DFT results

Q: What does r2SCAN+rVV10 give for a slab model of the tetragonal ZrO₂ (100) surface (P42/nmc, free-standing, 8 cation layers) (indexed on a 3.6 × 3.6 × 5.2 Å cell, with 3 × (O replaced by NH) on each face per 37 Å² cell) (remark: not checked against measurements; it may have no barrier to the lower form; sensitive to the arrangement of H; only metastable)?
A: The absolute vacuum-level difference between the two surfaces is 0.09 eV.

Task: estimate the r2SCAN on r2SCAN+rVV10 geometries result for a free-standing (111) film of 5 cation layers cut from monoclinic (P21/c) HfO2 (with 2 H2O taken up on each face per 49 Å² cell) (remark: not checked against measurements; sensitive to the arrangement of H).
Answer: absolute vacuum-level difference between the two surfaces 0.00 eV